Calculated properties

formula	symmetry	case	theory	surface energy γ [J m⁻²]
monoclinic NbW$_2$Mo$_3$	C2/m	(100) face, 4.7 Å slab	MACE-MPA-0 (machine-learned potential)	3.79